DFT results

GGA-PBEsol gives tetragonal Ta3Nb2Rh (space group P4/mmm, no. 123) a formation energy of -0.19 eV per atom.
r²SCAN gives orthorhombic HfZr3NbN5 (space group Imm2, no. 44) (+2.25% shear, axes [001] and [010]) a ⟨dNN⟩ of 2.250 Å, a shortest Zr nearest-neighbour distance of 2.267 Å and a first-shell Zr bond distance (max.) of 2.316 Å.
MACE-MPA-0 (machine-learned potential) gives SrMgAg2Au3 (space group C2) an incompressibility of 69 GPa.
GGA-PBEsol gives trigonal MnRe2O8 (space group P-3m1, no. 164) (under biaxial strain of +1.5% in the (0001) plane, other dimensions fixed) (remark: not the ground state) a magnetic moment of 0.45 Bohr magnetons per atom.
r²SCAN gives NaLiRaSnSe4 (space group I-4) (-2.4% biaxial strain in the (001) plane, other dimensions held) a median of the optical transition energies of 5.858 eV, an E(ε) − E(0) of 9.797 meV per atom and an average in-plane stress (tensile positive) of -2.355 GPa.
HSE gives Ba2Au2HfS5 (space group C2/m) a formation energy of -1.41 eV per atom.
PBEsol+DMFT predicts that tetragonal Mn2Ga5 (space group P4/mbm, no. 127) (+1.2% (110) biaxial strain) has a theoretical electronic band gap of 0.00 eV.
r²SCAN predicts that orthorhombic TiTaRe2Mo2 (space group Imm2, no. 44) (at 10 gigapascals) has a lattice parameter a of 5.094 Å, a unit-cell edge length b of 5.184 Å, a length of lattice vector c of 7.256 Å, a ρ of 13.75 g cm⁻³, a ⟨dNN⟩ of 2.702 Å and a shortest Mo nearest-neighbour distance of 2.547 Å.
GGA-PBEsol predicts that tetragonal Hf2VGe2 (space group P4/mbm, no. 127) has an incompressibility of 158 GPa.
PET-MAD-S 1.6+D3(BJ) (machine-learned potential) gives monoclinic C6H9N3S2 (space group P21, no. 4) (at 1 gigapascals) a volume per atom of 10.5 Å^3/atom.
r²SCAN gives Ba2RuPbS6 (space group P4/mmm) (at 2 GPa) a magnetic moment of 0.31 Bohr magnetons per atom.
optB88-vdW gives orthorhombic V2Cu (space group Fmmm, no. 69) (under biaxial strain of +2.4% in the (001) plane, other dimensions fixed) a Fermi velocity averaged over the Fermi surface of 3.230 10⁵ m/s.
GGA-PBEsol gives tetragonal Cu3AsSe4 (space group I-42m, no. 121) (+1.8% shear, axes [100] and [001]) a theoretical electronic band gap of 0.00 eV. When unstrained Cu3AsSe4 (I-42m) is measured, the band gap is 0.88 eV (298 K).
B1WC gives tetragonal Rb2MgGeS4 (space group I-42m, no. 121) a volume per atom of 25.0 Å^3/atom.
r²SCAN gives D019 Ti3In (-1% (0001) biaxial strain) a volume per atom of 17.7 Å^3/atom.
GGA-PBEsol predicts that monoclinic VFe2Pt2 (space group C2/m, no. 12) (-2% uniaxial deformation along [010]) (remark: doubtful) has a magnetic moment of 0.91 Bohr magnetons per atom.